Simulation summary

HSE06-D3(BJ)//r²SCAN+rVV10 predicts that the reaction O-H* + SiMe3(OEt) → O-SiMe2(OEt)* + CH4 (first ligand exchange) on α-cristobalite SiO2(101) surface with a single-silanol density of 4.9 nm⁻² (surface supercell of 1.63 nm²) (remark: r2SCAN+rVV10 missed its lab check on barriers) has a surface reaction barrier from the adsorbed reactant, E_act of 2.07 eV, a transition-state energy relative to the separated reactants of 1.14 eV, an Ea,rev (from adsorbed products) of 3.30 eV and a ΔE‡_overall, largest rise from any state to a subsequent one, desorption step included of 2.07 eV.
rev-vdW-DF2//r²SCAN+rVV10 gives the reaction HfCp(NMe2)3 → Hf(C5H5)(NMe2)2* + NMe2* (dissociative adsorption) on uncovered Si(100)-p(2×2) with buckled surface dimers (surface supercell of 1.18 nm²) (remark: r2SCAN+rVV10 missed its lab check on barriers; a barrierless path may exist; a higher saddle may lie on the way; a lower path may exist; the saddle covers only a later part of the step) an E_act, measured from the start of the reaction coordinate of 0.13 eV, a transition-state energy relative to the separated reactants of -1.96 eV, a backward reaction barrier of 0.62 eV and an Ea,overall (largest energy increase from any state to a later one) of 0.13 eV.